Computed values

| compound | space group | case | functional | remark | result |
|---|---|---|---|---|---|
| (0001) surface of α-quartz SiO2 with 9.7 geminal silanols per nm², after 9.7 OH/nm² have been substituted by F | - | one impact of a neutral 50 eV Ar atom, at normal incidence onto a 0 K slab, aimed 0.1 Å from the highest Si, flight line 0.91 Å from F (1.3 Å above the top) and 0.10 Å from Si (at the top), depth below the top host atom, heights above it negative | r²SCAN molecular dynamics | one trajectory, not a mean | kinetic energy of the slab (at 25.9 fs) 24.22 eV; kinetic energy of the slab (at 38 fs) 25.67 eV; kinetic energy of the slab (at 66.5 fs) 16.39 eV; kinetic energy of the slab (at 137.9 fs) 17.19 eV; kinetic energy of the slab (at 200.6 fs) 14.95 eV; kinetic energy of the slab (at 264.7 fs) 13.57 eV |
| bare amorphous HfO2 | - | O atom (in CH3O; bonded to C, and to Hf of the surface) of reacted MeOH (split into CH3O (on Hf) and H (on O)), coverage 0.84 per nm² | r²SCAN+rVV10 | one small patch, and a learned potential made the glass; other products may be lower | bond length O-C 1.40 Å; bond length O-Hf (to the surface) 1.93 Å; height above the adsorbate-free surface's top heavy atom 0.0 Å |
| perovskite SrTiO3 with 1 Na for Sr and 1 Ta for Ti in 8 formula units | - | one quasi-random cell, stress-free, space group Cm, pseudocubic axes a ≤ b ≤ c | PBEsol | the same calculation in PBEsol on the r2SCAN+rVV10 structure missed its lab check | optical permittivity along a 5.94; optical permittivity along b 5.92; optical permittivity along c 5.92 |
| Ir(C2H4)(acac) + HI → IrH(C2H4)(acac)I (gas phase, oxidative addition) | - | acac: acetylacetonate | ωB97X-D3(BJ) | - | Hirshfeld charge on the Ir in the product 0.25 e |
| 2H-MoTe2 | P63/mmc | Zn on Mo's site | r²SCAN+rVV10 | this charge state isn't settled | distance from the Zn atom to its nearest neighbour, Te (charge +1) 2.68 Å; displacement of the Zn atom from the lattice site (charge +1) 1.03 Å; distance from the Zn atom to its nearest neighbour, Te (charge 0) 2.68 Å; displacement of the Zn atom from the lattice site (charge 0) 1.06 Å; distance from the Zn atom to its nearest neighbour, Te (charge -1) 2.66 Å; displacement of the Zn atom from the lattice site (charge -1) 0.91 Å |
| hexagonal HfB2 | P6/mmm, no. 191 | fluorine diffusing interstitially, along the fastest axis, parallel to the (001) plane, HF and H2 partial pressures of 1 bar each, dilute-solution approximation, compound formation neglected | RPBE + harmonic transition-state theory on rescaled r²SCAN geometries and vibrations | not checked against measurements | log10 of the permeability in atoms/(m s) (100 °C) -84.4; log10 of the permeability in atoms/(m s) (400 °C) -38.9; log10 of the permeability in atoms/(m s) (800 °C) -17.7 |
| F-decorated N dangling bond with two Si neighbours near the interface of Si3N4 on the polar surfaces of Al0.25Ga0.75N | - | Al0.25Ga0.75N(0001) metal face/a-Si3N4 interface 1, 3.3 Å into the Si3N4 | r2SCAN | one site in one model; the site was built around H, so may be tight; a lower structure may be missing; a nearby site is lower; a lower state of another sort isn't counted; not checked against measurements | binding energy (positive if bound) relative to a free F atom (charge 0 before and after) 2.50 eV; binding energy (positive if bound) relative to a free F atom (Fermi level at the VBM of Al0.25Ga0.75N) 2.50 eV |
| H atom adsorbed on the Rh(100) surface | - | - | RPBE//rev-vdW-DF2 | the same calculation in rev-vdW-DF2 missed its lab check | formation energy (against H2(g)) -0.37 eV |
| 4H-SiC | P63mc | Ga on Si's site next to a vacancy of C, 4H polytype, charge 0, spin 1/2, on the hexagonal site of Si and the quasi-cubic site of C, about Cs symmetry, nucleus: Si with 4 C at 1.88 to 1.91 Å, 3.05 Å from the atom with the most spin | DD-PBE0 on HSE06 geometries | - | net spin on the atom (in its Voronoi cell) 0.015 electrons |
| reaction Ru(dmbd)(CO)3* + O* → Ru(CH3C(CH2)C(CH2)CH2)(CO)3* + OH* on Ru(10-15) precovered with 5.9 O per nm² | - | 1.69 nm² cell, dmbd: 2,3-dimethylbutadiene | harmonic transition-state theory on rev-vdW-DF2 | this method missed its lab check on clean surfaces' barriers; the search may have missed a lower arrangement of the layer; may be too fast, as any rise to the separated fragments isn't counted | log10 of the forward rate constant in s⁻¹ (200 °C, per site at unit coverages) -2.1; log10 of the forward rate constant in s⁻¹ (300 °C, per site at unit coverages) 0.5; log10 of the forward rate constant in s⁻¹ (400 °C, per site at unit coverages) 2.3 |
| RuTi | Pm-3m | N trapped at a vacancy of Ru, N next to 1 Ru and 4 Ti, including the vacancy's formation, N taken from NH3 with release of H2, removed Ru referred to the pure element | r²SCAN+rVV10 on rescaled r²SCAN geometries | not checked against measurements | solution energy (without zero-point energy) 1.91 eV; solution energy (with zero-point energy from r2SCAN) 1.49 eV |
| Ga vacancy (V_Ga) near the heterojunction of pseudomorphic Al0.25Ga0.75N with GaN(0001) | - | in Al0.25Ga0.75N, 1.0 Å from interface 2 (GaN (000-1), N face, against Al0.25Ga0.75N), 4 N neighbours | r2SCAN | one site in one model; the same calculation in HSE06 missed its lab check | transition level above valence band of GaN (0/-1) 0.91 eV; transition level above valence band of GaN (-1/-2) 1.28 eV; transition level above valence band of GaN (-2/-3) 1.66 eV |
| AlAs:C (F-43m, [C] = 1.4×10²¹ cm⁻³, 6.25% of the Al sublattice) | - | periodically doped with neutral impurities, r2SCAN cell parameters from before doping, excluding SOC | TASK on r²SCAN geometries | not checked against measurements | shift of the valence band edge on doping (aligned at the host's cores) 0.068 eV; spectral weight kept by the valence band edge 95 %; share of the valence band edge on C 1.1 %; spin splitting of the valence band edge (minority minus majority) 0.035 eV; shift of the conduction band edge on doping (aligned at the host's cores) -0.047 eV; spectral weight kept by the conduction band edge 89 % |
| reaction of adsorbed Pt(acac) with adsorbed O to give adsorbed Pt and adsorbed CH3C(O)2CHC(CH3)O on Pt(111) | - | acac: acetylacetonate | rev-vdW-DF2 | this method missed its lab check; the path may rise further; the barrier may be too low, as DFT didn't follow the whole path; only an estimate, as no saddle converged | activation barrier from the separately adsorbed reactants 1.72 eV |
| cubic Ir | Fm-3m, no. 225 | freestanding 5.12-nm-thick (111)-oriented thin film, 23-layer slab at 300 K, current in the [10-1] direction | RPBE on rescaled r²SCAN geometries | not checked against measurements | ballistic conductance per width (Fermi level shifted by -0.2 eV) 115 G₀/nm; ballistic conductance per width (Fermi level shifted by -0.1 eV) 113 G₀/nm; ballistic conductance per width (Fermi level shifted by +0.1 eV) 112 G₀/nm; ballistic conductance per width (Fermi level shifted by +0.2 eV) 113 G₀/nm |
| pristine GaP(110) surface | - | etch step HCl(g) → Cl (on 1 Ga) + H (on 1 P) (HCl splitting its H-Cl bond, starting over Ga and P), in-plane supercell area: 1.25 nm2 | RPBE//r²SCAN+rVV10 | not checked against measurements | adsorption energy before reaction (negative if bound) 0.07 eV; reaction energy (from the separated reactants to the product) -0.80 eV; energy of the same dissociation (from the separated reactants to its lowest product found, which may be bonded otherwise than in the equation) -1.00 eV |
| rutile GeO2 | - | gallium substituting for germanium, charge 0, spin 1/2, about Cs symmetry, nucleus: Ge with 6 O at 1.83 to 2.00 Å, 2.0 Å from the atom with the most spin | DD-PBE0 on HSE06 geometries | - | net spin on the atom (in its Voronoi cell) -0.008 electrons |
| CuAu-I ordered GaInAs2 | P-4m2, no. 115 | sulfur–vacancy complex (S_As–Vac_In), chemically ordered alloy, most stable configuration at every charge state | DD-r²SCAN | the spin is unsure; not checked against measurements | relaxation volume (charge 0) -22.3 Å³; slope of the formation energy with tensile biaxial strain in the (001) plane (charge 0) 164 meV/%; slope of the formation energy with tensile strain under uniaxial stress along [100] of the tetragonal cell (charge 0, minimum over orientations) 49 meV/%; slope of the formation energy with tensile strain under uniaxial stress along [100] of the tetragonal cell (charge 0, maximum over orientations) 112 meV/% |
| adsorbate-free monoclinic ZrO2(001) surface | - | ordered monolayer of the alcohol C10H5F17O (R-OH → RO* + H*, R = 1H,1H,2H,2H-perfluorodecyl, H* on a surface anion), molecules packed at 2.48 per nm², 2 to a cell | BEEF-vdW on rev-vdW-DF2 geometries | this kind of calculation missed its lab check; such changes were mostly too negative; the surface may rebuild to a lower form | change in work function on coating (the step in the vacuum level, with no band bending) -0.42 eV |
| Zn impurity at the Σ27 (115)/[1-10] symmetric tilt grain boundary in fcc Cu | - | Cu-site substitution, solute areal density 1.0 nm⁻² | r²SCAN + Landauer transport | this method missed its lab check on pure metals' clean boundaries; may depend on the cell's size; may not be converged; the boundary changed form in its last relaxation | specific resistance added to the clean boundary's -0.001 fΩ m²; specific resistance 0.120 fΩ m²; mean electron reflection probability 12.0 %; Landauer conductance per area 0.9944 ×10¹⁵ S/m² |
| S out-diffusion at the Al-terminated γ-TiAl(110) surface | - | indices of the four-atom cell, 1.5 S atoms/nm², from its most stable site 2.15 to 5 Å deep to that up to 2.15 Å deep | RPBE + harmonic transition-state theory on rescaled rev-vdW-DF2 geometries and vibrations | not checked against measurements; metastable, as a structure with a displaced host atom lies lower | log10 of the rate constant in s⁻¹ (200 °C) -4.9; log10 of the rate constant in s⁻¹ (300 °C) -1.7; log10 of the rate constant in s⁻¹ (400 °C) 0.5 |
| the reaction HBr* → Br* + H* on Si-terminated NbSi2(10-12) precovered with 6.5 Br per nm² | - | 1.53 nm² cell | optB88-vdW//rev-vdW-DF2 | not checked against measurements; the surface itself rearranges | reaction energy (each species adsorbed separately) -0.64 eV |
| Si occupying one C site near the interface between (11-20)-oriented 4H-SiC and its SiO2 overlayer | - | in 4H-SiC, d = 2.0 Å from interface 1, site CN = 4 (Si) | HISS | one site in one model; includes a wider rearrangement of the stack; the same calculation in HSE06 missed its lab check | effective correlation energy U (charge +1) 0.08 eV; effective correlation energy U (charge 0) 2.62 eV; effective correlation energy U (charge -1) 0.26 eV |
| elementary step HCHO* → CH2* + O* on EtCp-covered Mo(110) (2.3 EtCp nm⁻²) | - | periodic surface cell of 1.75 square nanometres | rev-vdW-DF2 | not checked against measurements | reaction energy (each species adsorbed separately) -1.51 eV |
| solid Ru(GeCl3)2(CO)4 | - | molecular crystal, space group P21/c, 2 formula units per primitive cell | rev-vdW-DF2 | this method missed its lab check on differences between like compounds; this functional's sublimation energies depend on the pseudopotentials | static sublimation energy (no vibrations) 118.0 kJ/mol; sublimation enthalpy at 298 K 112.2 kJ/mol; energy to separate the crystal into unrelaxed molecules 120.9 kJ/mol; energy change of a free molecule on relaxing from its shape in the crystal -2.9 kJ/mol |
| substitutional silicon (Si_In) with additional hydrogen near the a-HfO2/a-In2O3 heterointerface | - | 3.1 Å into the a-In2O3 from interface 1 | HSE06 | one site in one model; includes a wider rearrangement of the stack; its depth differs with its charge; not checked against measurements | binding energy (positive if bound) relative to a free H atom (Fermi level at the VBM of amorphous In2O3) 5.61 eV; binding energy (positive if bound) relative to a free H atom (Fermi level at mid-gap of amorphous In2O3) 4.59 eV |
| the aqueous cleavage of the Si-Ge bond of Si(GeH3)(OH)2-GeH3 (a cluster model of SiGe) by water | - | no further explicit waters, etchant at 1 mol/L, direct path with no adduct | ωB97M-V/C-PCM//B3LYP-D4 | this method missed its lab check | Gibbs energy of the reactant complex relative to the separated reactants (25 °C) 6.5 kJ/mol; Gibbs energy of the transition state relative to the separated reactants (Si-O forms, Si-Ge breaks and H transfer, 25 °C) 127.3 kJ/mol; Gibbs energy of the product complex relative to the separated reactants (25 °C) -83.6 kJ/mol |
| Ge-Ge bond oxidation of Ge(GeH3)3-GeH3 (germanium cluster model) by H2O2 with NH3 in aqueous solution | - | 3 more explicit waters, c(etchant) = 1 mol/L, etchant preassembled, oxidation in one step | ωB97M-V/SMD//B3LYP-D4 | this method missed its lab check; probably too high, as this functional overestimates saddles with a long O-O bond | electronic energy of the transition state relative to the separated reactants (2 Ge-O bonds form, Ge-Ge breaks, O-O breaks and H transfer) 76.3 kJ/mol |
| amorphous In-Ga-Zn-O (In:Ga:Zn = 10:1:1) | - | In atom (bonded to 5 O; 3.62 Å from the defect) at an O vacancy holding two H (charge 0; as two H on metals; the missing O was bonded to 2 Ga and 1 Zn; nearest metals Ga at 1.6 Å, Ga at 2.1 Å, Zn at 2.1 Å, Ga at 3.2 Å and In at 3.5 Å) | LAK on r²SCAN geometries | such values missed their lab check, which had only other elements; a learned potential made the glass; includes a lasting rearrangement of the glass | quadrupole coupling C_Q of ¹¹⁵In -265 MHz |
| La2O3(0001) (hexagonal, hydroxylated, 10.0 OH/nm²) | - | O atom (in C7H12NOZr; bonded to H and Zr; accepting 2 H bonds from O) of the adsorbed product of the step O-Zr(C5H5)(NMe2)2* + H2O → O-Zr(C5H5)(NMe2)(OH)* + HNMe2 (earlier: ZrCp(NMe2)3 binds at O-H and loses NMe2 as HNMe2), at a coverage of 0.83/nm² | r²SCAN ΔSCF on r²SCAN+rVV10 geometries | not checked against measurements; one of several forms of this termination; the surface is metastable, as it has a lower form; the product may have lower forms; a little less sure, as it converged slowly | core-level O 1s binding-energy shift (relative to O bonded to 2 H in gaseous H2O) -5.33 eV; final-state (screening) part of the O 1s shift (relative to O bonded to 2 H in gaseous H2O) -3.33 eV |
| TaF5* → TaF4* + F* on TaSi2(10-12), Si-terminated, 3.9 N(CH3)2 nm⁻² precoverage | - | periodic surface cell of 1.53 square nanometres | harmonic transition-state theory on rev-vdW-DF2 | this method missed its lab check on clean surfaces' barriers; the layer rearranges into a higher form than its reference, and a lower one may exist; may be too fast, as any rise to the separated fragments isn't counted | log10 of the forward rate constant in s⁻¹ (200 °C) -1.4; log10 of the forward rate constant in s⁻¹ (300 °C) 0.6; log10 of the forward rate constant in s⁻¹ (400 °C) 2.1; log10 of the reaction probability per collision from the gas (300 °C, if the layer doesn't block it) -12.9 |
| additional nickel atom in the amorphous Si4O5N2 matrix | - | averaged over cells with only the lowest-energy site of each counted | HSE06 on r²SCAN geometries | not checked against measurements; a learned potential made the glass | transition level above valence band (+2/+1) 1.14 eV; transition level above valence band (+1/0) 2.84 eV; transition level above valence band (0/-1) 3.10 eV |